First-principles data

* ordered Ga0.75Al0.25N in Cm, uniaxial strain ∥ [001]: -3%: PBEsol longest center-to-vertex distance in the Ga coordination polyhedron 1.956 Å, mean transverse normal strain 0.764 %
* Ga2AlAs3 in Imm2: PBE longest center-to-vertex distance in the Ga coordination polyhedron 2.491 Å
* Ga2PdLa in Cmmm, uniaxial strain ∥ [001]: -2%: PBE longest center-to-vertex distance in the Ga coordination polyhedron 2.619 Å, mean transverse normal strain 0.588 %
* AgZn2GaO4 in P2/m, -1.2% uniaxial strain along [001]: PBEsol longest center-to-vertex distance in the Ga coordination polyhedron 2.038 Å, mean transverse normal strain 0.549 %
* ordered Ga0.75Al0.25P in Cm, (010) plane strained biaxially by +2%: r²SCAN longest center-to-vertex distance in the Ga coordination polyhedron 2.401 Å, lattice strain Δd/d_0 of the (010) planes -0.959 %
* β-HGaO2, (001) plane strained biaxially by +2%: r²SCAN longest center-to-vertex distance in the Ga coordination polyhedron 2.126 Å, lattice strain Δd/d_0 of the (001) planes -1.256 %
* GaAl3N4 in C2/m, +1% biaxial strain in the (001) plane: PBEsol longest center-to-vertex distance in the Ga coordination polyhedron 1.928 Å, lattice strain Δd/d_0 of the (001) planes -0.597 %
* NbVGa6 in C2/m, +6.75% shear strain between [100] and [010]: LDA (remark: doubtful) longest center-to-vertex distance in the Ga coordination polyhedron 2.917 Å
* InGa2PAs2 in Imm2: PBEsol longest center-to-vertex distance in the Ga coordination polyhedron 2.462 Å
* Ga3P2N in Cmc21, +2.4% uniaxial strain along [001]: PBEsol longest center-to-vertex distance in the Ga coordination polyhedron 2.033 Å, mean transverse normal strain -0.385 %
* Al2GaRu2Pt in Cmmm, P = 10 GPa: PBE longest center-to-vertex distance in the Ga coordination polyhedron 2.590 Å, volumetric change -4.381 %
* CrB-type GaNd, (010) plane strained biaxially by -2%: PBE longest center-to-vertex distance in the Ga coordination polyhedron 2.604 Å, lattice strain Δd/d_0 of the (010) planes 1.642 %
* ordered In0.5Ga0.5P in Cm, P = 0.5 GPa: PBEsol longest center-to-vertex distance in the Ga coordination polyhedron 2.383 Å, volumetric change -0.646 %
* ordered In0.75Ga0.25Te0.375Se0.625 in Pm, (001) plane strained biaxially by +2%: r2SCAN+D3(BJ) longest center-to-vertex distance in the Ga coordination polyhedron 2.680 Å, lattice strain Δd/d_0 of the (001) planes -1.530 %
* ordered In0.25Ga0.75N in Pm, uniaxial strain ∥ [010]: +2%: PBE longest center-to-vertex distance in the Ga coordination polyhedron 2.031 Å, mean transverse normal strain -0.485 %
* GaCuSiO4 in Cc, (001) plane strained biaxially by +3%: PBE longest center-to-vertex distance in the Ga coordination polyhedron 2.064 Å, lattice strain Δd/d_0 of the (001) planes -1.810 %